r2SCAN+rVV10 gives a Mo atom (bonded to 5 Cl, and to O of the surface) of intact adsorbed MoCl5 on Ir(111) slab with a p(2×2) array of O adatoms in threefold fcc positions (¼ monolayer) (surface coverage 0.98 nm⁻²) (remark: may be in another magnetic state; at best metastable, as a reacted form is lower; a bond of the surface opens) a min. Mo-Cl bond distance of 2.26 Å, a longest Mo-Cl bond distance of 2.62 Å, an adsorbate–surface Mo–O bond length of 1.76 Å and a vertical position with respect to the top non-H surface atom prior to adsorption of 2.3 Å.